First-principles data

[r²SCAN+rVV10] CaLaAsSe (R3m), at 600 K: median heat-carrier MFP = 17 nm, median phonon group velocity (heat-carrying modes) = 2.0 km s⁻¹, median lifetime of heat-carrying phonons = 8.3 ps
[HSE06+SOC] Sr6YSc(BO3)6 (R-3), electrons as charge carriers: thermopower S with 1e+18 carriers/cm³ at 300 K = -483 μV K⁻¹, thermopower S with 1e+19 carriers/cm³ at 300 K = -292 μV K⁻¹, thermopower S with 1e+20 carriers/cm³ at 300 K = -154 μV K⁻¹, thermopower S with 1e+21 carriers/cm³ at 300 K = -90 μV K⁻¹
[HSE06+SOC] BaPdF4 (I4/mcm), hole-type charge carriers (remark: The holes are so heavy that they may hop rather than move in bands, which the calculation assumes): thermopower S with 1e+18 carriers/cm³ at 600 K = 838 μV K⁻¹, thermopower S with 1e+19 carriers/cm³ at 600 K = 640 μV K⁻¹, thermopower S with 1e+20 carriers/cm³ at 600 K = 441 μV K⁻¹, thermopower S with 1e+21 carriers/cm³ at 600 K = 239 μV K⁻¹
[r²SCAN+U] SnW(PO4)2 (C2/m) (remark: has imaginary modes; without LO-TO splitting): highest-frequency Γ mode without LO–TO splitting = 1179 cm-1
[DFT (r2SCAN)] NaHSO4·H2O (Cc): frequency of the most intense Raman mode = 1037 cm-1, percentage share of the strongest Raman line in the spectrum's area = 20, Raman scattering efficiency of the most intense mode = 38 ×10⁻⁹ per cm per sr, sum of the scattering efficiencies of all Raman lines = 190 ×10⁻⁹ per cm per sr, average electronic permittivity εel = 2.14
[HSE06+SOC] InAsS (P2_1/m): intrinsic electron or hole concentration at 300 K = 2.9e+19 cm⁻³, intrinsic electron or hole concentration at 600 K = 5.5e+19 cm⁻³, intrinsic electron or hole concentration at 900 K = 9.1e+19 cm⁻³
[r²SCAN+U] LaCo3O6 (C2/m), at 300 K: median heat-carrier MFP = 34 nm, median phonon group velocity (heat-carrying modes) = 4.1 km s⁻¹, median lifetime of heat-carrying phonons = 7.7 ps
[DFT (r2SCAN)] Sr3Zn2P4 (C2/m): average phonon frequency ⟨ω⟩ = 172 cm-1, Debye temperature from the mean phonon frequency = 330 K, largest phonon band gap = 113 cm-1, vibrational zero-point energy = 32.0 meV atom⁻¹, specific heat capacity at constant volume cV (T = 298 K) = 0.406 kJ/(kg K)
[r²SCAN+U and HSE06] CsFe(SO4)2 (P-3): static dielectric constant ε0 = 7.7
[r²SCAN+SOC] SbSiSe3 (R-3), electrons (remark: The undoped crystal's own electrons and holes change the coefficient by 10 μV/K or more up to 10¹⁸ per cm³ at 900 K, and the second set's often at heavier doping and lower temperature too. Those values hang on the gap, and on giving electrons and holes the same relaxation time. r2SCAN usually makes a gap too narrow. HSE06 gives these bands a gap of 0.89 eV): maximum power factor per unit relaxation time (PF/τ) at 300 K = 16 ×10¹⁰ W/(m K² s), maximum power factor per unit relaxation time (PF/τ) at 600 K = 34 ×10¹⁰ W/(m K² s), maximum power factor per unit relaxation time (PF/τ) at 900 K = 43 ×10¹⁰ W/(m K² s)
[PBEsol+SOC] famatinite Cu3SbS4: plasma energy ħω_p along a = 2.0 eV, plasma energy along the c axis = 1.5 eV
[r²SCAN+rVV10 and r²SCAN] K2Pb3(CO3)3F2 (P6_3/mmc): frequency of the strongest IR mode = 1436 cm-1, integrated molar absorption coefficient of the strongest IR band = 7003 km/mol, total infrared intensity = 11928 km/mol, highest LO frequency of the IR-active modes = 1501 cm-1